Calculated properties

According to RPBE//rev-vdW-DF2, HCOOH* on O-precovered Ru(0001), 5.9 O nm⁻² (1.02 nm² of surface per periodic cell) (remark: the same calculation in rev-vdW-DF2 missed its lab check on clean surfaces) has an adsorption energy (negative if bound) of -0.26 eV and a change in adsorption energy from the clean surface (positive if weaker) of -0.07 eV. At the rev-vdW-DF2//r2SCAN+rVV10 level, GaMe3 adsorbed on Ge(111), with one H on each top Ge atom (undissociated, 0.80 molecules/nm²) (remark: not checked against measurements) shows an adsorption energy (negative if bound) of -0.38 eV.